In2O3 (amorphous), O atom (of a hydroxyl; neighbours In at 2.17 Å (which has 6 O), In at 2.21 Å (5 O), In at 2.38 Å (6 O); H at 0.971 Å; 0.97 Å from the defect) at interstitial H (charge +1; as a hydroxyl; nearest metals In at 2.7 Å, In at 2.7 Å, In at 2.7 Å, In at 3.2 Å and In at 3.8 Å), convolved with a 1 eV broadening function, energies calibrated on the observed peak of ZnO by r²SCAN with half a core hole (remark: not checked against measurements; a learned potential made the glass; the structure isn't a minimum in HSE06) => X-ray absorption cross-section σ at O K-edge peak 1 of 3 1.15 Mb, absolute height of the 2nd of 3 peaks in the oxygen K-edge absorption spectrum 1.16 Mb, O K-edge XANES peak cross-section (peak 3 of 3) 0.65 Mb
gas-phase dissociative ionization e⁻ + SiPhCl2 → SiCl2 + Ph⁺ + 2 e⁻ by CCSD(T)//ωB97X-D3(BJ) (remark: not checked against measurements) => E_th (thermochemical, 0 K) 10.71 eV
amorphous SiO2 with a surface OH density of 4.1 nm⁻², etch step (*O)3SiF + Cl2(g) → (*O)2SiClF + *OCl (Cl2 breaking the Si-O back bond), Si site, starting coordination 1 F (1.59 Å) + 3 O (1.60, 1.63, 1.63 Å), rupture of the 1.63 Å bond, lateral cell area 1.45 nm² by RPBE//r²SCAN+rVV10 (remark: r2SCAN+rVV10 missed its lab check on barriers; a lower path may exist; a spin crossing wasn't calculated; its electronic state is in doubt; one patch of a glass that a learned potential made; one site of one small amorphous model; the reference surface relaxed to a lower form; the surface is metastable, as it has a lower form) => E_a (from the adsorbed state) 3.15 eV, TS energy relative to isolated reactants 3.19 eV, back-reaction barrier 2.18 eV, overall activation barrier ΔE‡ (largest uphill difference between any state and a subsequent one) 3.19 eV
ScAl7N8 (Cm), Gd on Sc's site, an ordered alloy by HSE06 => shortest Gd–N bond length, q = +1 2.15 angstrom, displacement of Gd from the lattice site in charge state +1 0.15 angstrom, shortest Gd–N bond length, q = 0 2.16 angstrom, displacement of Gd from the lattice site in charge state 0 0.02 angstrom